amorphous InGaZnO4 (cooled at 270 K/ps), O atom (bonded to 1 Ga and 2 Zn; 3.32 Å from the defect) at an O vacancy holding one H (charge +1; as H on metal; the missing O was bonded to 2 In and 2 Zn; nearest metals In at 1.9 Å, In at 2.4 Å, Zn at 2.8 Å, Zn at 2.8 Å and Zn at 3.0 Å) by r2SCAN (remark: not checked against measurements; a learned potential made the glass; without the cell's charged background, about 0.2 eV higher per unit of positive charge; with the core hole its sign may differ) -> initial-state O 1s binding energy relative to the average for oxygen in the defect-free film -0.43 eV, initial-state O 1s core-level shift (CLS) from the same atom's binding energy in the pristine structure 0.12 eV